silicon carbide (SiC) (P63mc, No. 186), Ta_Si at the C-core 90° Shockley partial in the basal plane, 4H polytype, Burgers vector 1/3⟨1-100⟩, line along ⟨11-20⟩, glide plane (0001), core structure: glide set, with the double-period reconstruction, one defect per 12.3 Å of line by r2SCAN (remark: an electronic state is unsure) → Ta nearest-neighbour distance at the dislocation core (q = -1) 1.88 Å, net atomic charge of Ta at the dislocation core from Löwdin population analysis, charge state -1 1.14 e, lowest-energy site to core center distance (q = -1) 0.6 Å, ΔV/V (Voronoi) of its most favorable site in the clean core (q = -1) 5.9 %